PBEsol run on AlB2P2Sb (#156) finished: calculated band gap = 0.2 eV
HSE06 run on Mg4Ag3PtSb4 (P-43m) finished: calculated band gap = 0.0 eV
BEEF-vdW run on Zr3IrRh2Zn3 (#189) finished: calculated band gap = 0.0 eV
HSE12 run on PbHgS2 (#156), on the lattice of CdHgS2 finished: calculated band gap = 0.8 eV